Calculations on the (110) surface of TiTaMo2 (Cmcm) (10.3 Å film) with rev-vdW-DF2 yield a work function of 4.32 eV.
Calculations on HgGeSe (100) (P21/m) (7.9 Å thick) with SCAN+rVV10 yield a calculated smallest direct gap of 1.030 eV.
In the lab, YbHg (Pm-3m) shows a = 3.735 Å (CsCl type, 298 K). Calculations on YbHg (Pm-3m) with r²SCAN yield a lattice constant a of 3.702 Å.
Calculations on La3Zn2 (101) (I4/mmm) (7.3 Å thick) with HSE yield a work function of 2.96 eV.
Calculations on a Sn-for-Ti substitution (Sn_Ti) (next to 4 C and 2 N) in HfTi3C2N2 (P4/mmm) (1 of 12 replaced) with MS2 yield a density of states within about 0.4 eV of the Fermi level of 0.284 states/eV per atom.
With r²SCAN, we obtain for ThAu2Si2 (I4/mmm) a volume of 19.2 Å³ per atom.
Calculations on BaRhIrSn2 (100) (P4/nmm) (4.6 Å thick) with HSE yield a density of states within about 0.2 eV of the Fermi level of 0.470 states/eV per atom.
Calculations on La8AgGa2 (C2/m) with vdW-DF2 yield a density of states within about 0.4 eV of the Fermi level of 1.240 states/eV per atom.